Calculated properties

Compound	Symmetry	System	Theory	Density of states within about 0.4 eV of the Fermi level [states/eV per atom]
ZrAg2In	P4mm	neutral In-on-Zr antisite, 32-atom cell	DFT (r2SCAN)	0.485